First-principles data

We ran DFT (r2SCAN) on B on Be's site next to F on O's site in wurtzite BeO (P63mc) (in its lowest form at each charge) (remark: not checked against measurements) and found that its relaxation volume of the defect with charge +1, electron chemical potential at the VBM is 3.0 Å3, its relaxation volume for q = +1, EF at the CBM is 10.9 Å3, its change in formation energy per unit tensile biaxial strain in the (001) plane for charge state +1 with the Fermi level at the valence band maximum is -49 meV/%, its dE_f/dε for uniaxial stress ∥ [100] (ε > 0 in tension, q = +1, EF = E_VBM, min. over orientations) is -51 meV/% and its maximum strain derivative of the defect formation energy over orientations, uniaxial tension along [100], charge state +1, Fermi level at the VBM is 46 meV/%. When the Si_As–Hᵢ pair in cubic BAs (ground-state configuration in each charge state) is calculated with DD-r2SCAN (remark: not checked against measurements), the relaxation volume in charge state 0 is 4.6 Å3, the minimum dE_f/dε over defect orientations for biaxial tensile strain in the (001) plane, charge state 0 is -68 meV/%, the maximum dE_f/dε over defect orientations for biaxial tensile strain in the (001) plane, charge state 0 is -55 meV/%, the minimum ∂E_form/∂ε over orientations, uniaxial tension along [110] with lateral relaxation, charge state 0 is -60 meV/% and the strain sensitivity of the defect formation energy under [110] uniaxial tensile stress, signed maximum over orientations (q = 0) is -7 meV/%.